r2SCAN+rVV10 run on tetragonal HgSiTe2 in I4/mcm finished: formation energy = -0.01 eV/atom
r2SCAN run on orthorhombic Ti2Ge3Si in C222_1 finished: bulk modulus = 128 GPa
r2SCAN+rVV10 run on tetragonal Be4Sb5I in I-4 finished: formation energy = 0.01 eV/atom
LDA run on tetragonal AcNiIrGa2 in P4/nmm finished: density = 11.45 g/cm³, energy above competing phases = 1 meV/atom, states at Fermi level = 0.49 per eV per atom
r2SCAN+rVV10 run on orthorhombic SrCaCuH5 in Ama2 finished: volume = 12.5 Å³/atom
r2SCAN run on hexagonal Mg2B3C3 in P6_3/mcm finished: shear modulus = 138 GPa, Young's modulus = 331 GPa
r2SCAN run on B6O3N4 in P31m finished: volume = 9.6 Å³/atom
r2SCAN run on monoclinic Li3In17N18 in Pm, (010) surface plane finished: surface energy = 1.37 J/m2